Calculated properties

1. CaAu2Ga8 in I4/mmm, (116) surface: PBEsol WF 4.35 eV
2. Sc2MoB5 in Cmcm, (101) surface: r2SCAN WF 3.86 eV
3. Al4PtPd3 in I4/mmm, #139, (100) slab: r2SCAN WF 4.84 eV
4. Si2B in I4_1/amd, #141, (001) slab: r2SCAN WF 4.10 eV
5. MoNb4Ti2Hf in R-3m, #166, (01-18) slab: PBEsol WF 4.54 eV
6. tetragonal PdO in P4_2/mmc, #131, (201) slab: r2SCAN WF 5.19 eV
7. La2CaSi2S2 in R-3m, #166, (01-18) slab: r2SCAN WF 3.25 eV
8. Ni28Nb4Ta5 in P2_1/m, #11, (100) slab: r2SCAN WF 4.69 eV